Calculated properties

r2SCAN on HSE06 geometries predicts that F on O's site next to Zn on Al's site in alpha-Al2O3 (R-3c) (charge +1, spin 1/2, about C1 symmetry) has a net spin on all the Al atoms of -0.02 electrons, a net spin on all the F atoms of 0.00 electrons, a net spin on all the O atoms of 0.97 electrons and a net spin on all the Zn atoms of 0.05 electrons.